Simulation summary

When a neutral vacant phosphorus site in As1 P1 Sc2 [P63/mmc, no. 194] (32-atom supercell, referenced to the pure elements) is calculated with DFT-PBEsol, the E_f is 3.50 eV. When Bi1 Ni1 Sn1 [R-3m, no. 166] is calculated with DFT-r2SCAN, the V/N is 23.3 Å3/atom. We ran DFT-HSE06 on Al1 Ga1 In2 N5 Sc1 [Cm, no. 8] and found that its calculated band gap is 2.46 eV. We ran PET-OMat-S (machine-learned potential) on Si substituting for Ga (12-fold site) in LaCu4Ga6 [P-6m2] (1 in 18) and found that its substitution energy E_sub is 0.45 eV. We ran r2SCAN+D3(BJ)-ATM on yttrium substituting for titanium in TiO2-II [Pbcn, no. 60] (site fraction 1/8) and found that its substitution energy E_sub is 1.84 eV. When the Mo6 Ta1 (0001) surface [R-3m, no. 166] (thickness t = 19.1 Å) is calculated with DFT-r2SCAN, the average DOS within approximately ±0.2 eV of the Fermi level is 0.625 states/eV per atom. When the Cs2 F6 Tc1 (11-20) surface [P-3m1, no. 164] (thickness t = 12.4 Å) is calculated with vdW-DF3-opt2 (remark: doubtful: it includes the strain energy of another functional's geometry), the surface energy per unit area is 0.38 J/m^2. We ran r2SCAN+D3(BJ) on the (11-20) surface of Ca2LaZn2Ga2 [R-3m] (4.4 Å film) and found that its vacuum work function is 3.12 eV.